DFT results

crystal & case & method & remark & activation barrier from the separately adsorbed reactants [eV] \\
\hline
the reaction Zn(C2H5)2* + MoF6* → Zn(C2H5)2F* + MoF5* on Mo(110) & - & rev-vdW-DF2 & this method missed its lab check; an adsorbed state has a lower form, perhaps behind a barrier; the path may rise further; only an estimate, as no saddle converged; further bonds break past the saddle & 0.12 \\
the reaction cyclo[C(CH2CH3)CCHCHCH]* + O* → cyclo[C(CHCH3)CCHCHCH]* + OH* on Ru(10-15) & - & rev-vdW-DF2 & this method missed its lab check & 1.21 \\
reaction RhCl(CO)$_2$* + O* → RhCl(CO)* + CO$_2$* on the Rh(211) surface & - & r²SCAN+rVV10//rev-vdW-DF2 & the same calculation in rev-vdW-DF2 missed its lab check; the saddle is only one stage's, and another may be higher; DFT didn't follow the whole path; the slab's lower magnetic state isn't used & 1.24 \\
elementary step Ir(acac)2* + O* → Ir(CH$_3$C(O)CC(CH$_3$)O)(acac)* + OH* over Ir(111) & acac: acetylacetonate & optB88-vdW//rev-vdW-DF2 & the same calculation in rev-vdW-DF2 missed its lab check; the barrier may be too low, as DFT didn't follow the whole path & 1.64 \\